{"formula": "hexagonal gallium mononitride", "case": "silver-for-gallium substitution (Ag_Ga), charge 0, spin 1, about Cs symmetry, nucleus: Ga with 4 N at 1.94 to 1.95 Å, 1.94 Å from the atom with the most spin, mean of 2 alike, the higher in axial coupling's size of 2 such", "xc": "HSE06", "CQ(⁶⁹Ga) [MHz]": 7.84, "ηQ": 0.14, "local spin population from Voronoi analysis [electrons]": -0.001, "local s-channel spin population (PAW-sphere projection) [electrons]": -0.003, "local p-channel spin population (PAW-sphere projection) [electrons]": -0.004, "d-orbital spin population in the atom's PAW sphere [electrons]": 0.006}